First-principles data

Ta5Si3/Si (111) Schottky contact, with interfacial Ga; r²SCAN; interface energy 1.29 J/m^2
VSn2/Ge (111) Schottky contact; r²SCAN; interface energy 0.60 J/m^2
HfRu/SiGe (110) Schottky contact; r²SCAN; interface energy 0.94 J/m^2
Ni3Ge on diamond(110); r²SCAN; interface energy 4.20 J/m^2
ScRu on Ge(111); r²SCAN; interface energy -0.40 J/m^2
ErS/4H-SiC (000-1) Schottky contact; r²SCAN; interface energy 1.42 J/m^2
ScIr/GaAs (110) Schottky contact; r²SCAN; interface energy 0.57 J/m^2
Tl/GaAs (100) Schottky contact; r²SCAN; interface energy 0.71 J/m^2
Hf on AlP(110); r²SCAN; interface energy -0.18 J/m^2
Hf5Ge3/Cd2SeTe (001) Schottky contact; r²SCAN; interface energy -0.01 J/m^2
Au3In/diamond (100) Schottky contact; r²SCAN; interface energy 4.42 J/m^2
Pt3Sn/AlN (0001) Schottky contact; r²SCAN; interface energy 1.88 J/m^2
ScNiSi on AlN(0001); r²SCAN; interface energy 1.85 J/m^2
La5Si3 on InGaAs2(001); r²SCAN; interface energy -1.82 J/m^2
TiN/O-terminated diamond (110) Schottky contact; r²SCAN; interface energy -2.94 J/m^2
PtGe2 on ZnO(0001); r²SCAN; interface energy 1.03 J/m^2
VZn3 on 3C-SiC(110); r²SCAN; interface energy 2.39 J/m^2
ScIn3/CdZnTe2 (110) Schottky contact; r²SCAN; interface energy -0.03 J/m^2
YGa/6H-SiC (000-1) Schottky contact; r²SCAN; interface energy 1.52 J/m^2
NbPd3/AlGaN2 (000-1) Schottky contact; r²SCAN; interface energy 1.47 J/m^2
Zr2Si/Si (110) Schottky contact, with interfacial Mo; r²SCAN; interface energy 0.63 J/m^2
Hf2Ni/ZnSe (001) Schottky contact; r²SCAN; interface energy -0.04 J/m^2
PdCoO2/ZnO (0001) Schottky contact; r²SCAN; interface energy -0.08 J/m^2
ScSi/Si (100) Schottky contact, with interfacial O; r²SCAN; interface energy 0.06 J/m^2